Calculated properties

compound & space group & system & functional & result & observed \\
\hline
triclinic AlGe$_{19}$Si$_4$ & P1 & - & r2SCAN meta-GGA & lattice constant a 7.943 angstrom; unit cell dimension b 7.950 angstrom; lattice constant c 10.57 angstrom & - \\
orthorhombic Hf$_3$GaC & Cmcm & Hf-site Mn (Mn$_{\mathrm{Hf}}$) (14-fold site), 16.7% Mn substitution & DFT (PBEsol) & lattice constant a 3.271 angstrom; unit cell dimension b 11.46 angstrom; lattice constant c 8.396 angstrom; doped-site bond distance d$_{avg}$, averaged over the 2 nearest neighbours 2.055 angstrom; relative variation of the volume per atom -5.283 % & - \\
stannite Cu2HgSnSe4 & I-42m & - & r2SCAN meta-GGA & lattice constant a 5.870 angstrom; lattice constant c 11.47 angstrom & a = 5.818, c = 11.48 Å (stannite, 300 K) \\
Pd$_3$Te$_2$ & - & (010) surface slab, film thickness ~11 Å & DFT (PBEsol) & lattice constant a 5.434 angstrom; unit cell dimension b 6.481 angstrom; mean nearest-neighbor separation 2.628 angstrom; vertical distance between the top and bottom atoms 8.820 angstrom & - \\
4H(a)-tantalum(IV) selenide & - & Se-site Cl (Cl$_{\mathrm{Se}}$) (site 1 of 4), 1 out of 24 & r2SCAN+D3(BJ) & lattice constant a 3.439 angstrom; lattice constant c 25.64 angstrom; doped-site bond distance d$_{avg}$, averaged over the 3 nearest neighbours 2.557 angstrom; relative variation of the volume per atom -0.447 % & - \\
trigonal Ca$_3$Cu$_2$Ni$_2$As$_4$ & P-3m1 & Ca-site La (La$_{\mathrm{Ca}}$) (next to 6 As and 6 Cu), 1 out of 9 & r2SCAN meta-GGA & lattice constant a 4.057 angstrom; lattice constant c 14.77 angstrom; doped-site bond distance d$_{avg}$, averaged over the 12 nearest neighbours 3.142 angstrom; relative variation of the volume per atom 0.766 % & - \\
tetragonal MgLa$_2$Au$_3$Ga$_4$ & P-4m2 & - & r2SCAN meta-GGA & lattice constant a 4.375 angstrom; lattice constant c 11.03 angstrom & - \\
orthorhombic SrCaSn$_2$O$_6$ & Pmn2$_1$ & Ca-site Sb (Sb$_{\mathrm{Ca}}$), 1 out of 4 & r2SCAN meta-GGA & lattice constant a 8.021 angstrom; unit cell dimension b 5.765 angstrom; lattice constant c 5.696 angstrom; doped-site bond distance d$_{avg}$, averaged over the 8 nearest neighbours 2.548 angstrom; relative variation of the volume per atom 2.574 % & - \\